{"compound": "cubic NiCaH3", "space_group": "Pm-3m, No. 221", "method": "derived from our DFT code (r2SCAN) and from the RPA on formation and cohesion (on PBE's orbitals)", "formation-energy correction from the random phase approximation [eV per atom]": 0.13}
{"compound": "hexagonal TiS", "space_group": "P-6m2, No. 187", "method": "derived from ABINIT (r2SCAN) and from the RPA on formation and cohesion (on PBE's orbitals)", "formation-energy correction from the random phase approximation [eV per atom]": 0.04}
{"compound": "cubic CeNH", "space_group": "F-43m, No. 216", "method": "derived from our DFT code (PBEsol) and from the RPA on formation and cohesion (on PBE's orbitals)", "formation-energy correction from the random phase approximation [eV per atom]": -0.02}
{"compound": "WC-type ZrS", "method": "derived from our DFT code (r2SCAN) and from the RPA on formation and cohesion (on PBE's orbitals)", "formation-energy correction from the random phase approximation [eV per atom]": 0.02}
{"compound": "cubic K2CsSb", "method": "derived from our DFT code (r2SCAN) and from the RPA on formation and cohesion (on PBE's orbitals)", "formation-energy correction from the random phase approximation [eV per atom]": 0.05}
{"compound": "cubic RuBa2H6", "space_group": "Fm-3m, No. 225", "method": "derived from our DFT code (r2SCAN) and from the RPA on formation and cohesion (on PBE's orbitals)", "formation-energy correction from the random phase approximation [eV per atom]": 0.08}
{"compound": "rock-salt ScP", "method": "derived from our DFT code (r2SCAN) and from the RPA on formation and cohesion (on PBE's orbitals)", "formation-energy correction from the random phase approximation [eV per atom]": 0.08}
{"compound": "tetragonal PdLiH", "space_group": "P4/mmm, No. 123", "method": "derived from our DFT code (r2SCAN) and from the RPA on formation and cohesion (on PBE's orbitals)", "formation-energy correction from the random phase approximation [eV per atom]": 0.04}
{"compound": "rock-salt LaP", "method": "derived from our DFT code (r2SCAN) and from the RPA on formation and cohesion (on PBE's orbitals)", "formation-energy correction from the random phase approximation [eV per atom]": 0.14}
{"compound": "cubic ZrN", "method": "derived from our DFT code (r2SCAN) and from the RPA on formation and cohesion (on PBE's orbitals)", "formation-energy correction from the random phase approximation [eV per atom]": 0.10}
{"compound": "half-Heusler SnNiTi", "method": "derived from our DFT code (r2SCAN) and from the RPA on formation and cohesion (on PBE's orbitals)", "formation-energy correction from the random phase approximation [eV per atom]": -0.01}
{"compound": "cubic OsMg2H6", "space_group": "Fm-3m, No. 225", "method": "derived from our DFT code (r2SCAN) and from the RPA on formation and cohesion (on PBE's orbitals)", "formation-energy correction from the random phase approximation [eV per atom]": 0.07}
{"compound": "ε-Ti2N", "space_group": "P42/mnm", "method": "derived from our DFT code (r2SCAN) and from the RPA on formation and cohesion (on PBE's orbitals)", "formation-energy correction from the random phase approximation [eV per atom]": 0.15}
{"compound": "orthorhombic AlBaH5", "space_group": "Pna2_1, No. 33", "method": "derived from our DFT code (r2SCAN) and from the RPA on formation and cohesion (on PBE's orbitals)", "formation-energy correction from the random phase approximation [eV per atom]": 0.02}
{"compound": "Cu3Au-type Pt3Ti", "method": "derived from our DFT code (r2SCAN) and from the RPA on formation and cohesion (on PBE's orbitals)", "formation-energy correction from the random phase approximation [eV per atom]": 0.02}
{"compound": "cubic PdH", "space_group": "Fm-3m, No. 225", "method": "derived from our DFT code (PBEsol) and from the RPA on formation and cohesion (on PBE's orbitals)", "formation-energy correction from the random phase approximation [eV per atom]": 0.16}
{"compound": "rock-salt ScS", "space_group": "Fm-3m, No. 225", "method": "derived from our DFT code (r2SCAN) and from the RPA on formation and cohesion (on PBE's orbitals)", "formation-energy correction from the random phase approximation [eV per atom]": 0.07}
{"compound": "tetragonal ZnZr2", "space_group": "I4/mmm, No. 139", "method": "derived from our DFT code (r2SCAN) and from the RPA on formation and cohesion (on PBE's orbitals)", "formation-energy correction from the random phase approximation [eV per atom]": 0.01}
{"compound": "tetragonal ZrScN2", "space_group": "I4_1/amd, No. 141", "method": "derived from our DFT code (r2SCAN) and from the RPA on formation and cohesion (on PBE's orbitals)", "formation-energy correction from the random phase approximation [eV per atom]": 0.13}
{"compound": "rock-salt YSb", "space_group": "Fm-3m, No. 225", "method": "derived from our DFT code (r2SCAN) and from the RPA on formation and cohesion (on PBE's orbitals)", "formation-energy correction from the random phase approximation [eV per atom]": 0.05}